Simulation summary

Ge₃Si₅ in No. 35 was studied in HSE06 hybrid DFT, where its calculated band gap equals 0.98 eV.
Mg₂Co₃Cu₃C₂ in No. 115 (at a pressure of 2.5 GPa) was studied in SCAN, where its calculated band gap equals 0.00 eV.